an O vacancy with added H near the interface of SiO2 on the polar faces of 4H-SiC (3.1 Å into the amorphous SiO2 from interface 1, the Si face (0001) of 4H-SiC against SiO2) was studied in TASK (remark: one site in one model; one charge is only metastable; its rebonding leaves an atom further out short of a bond; the same calculation in HSE06 missed its lab check), where its thermodynamic charge-state transition energy (0/-1) measured from the valence band top of 4H-SiC equals 3.20 eV.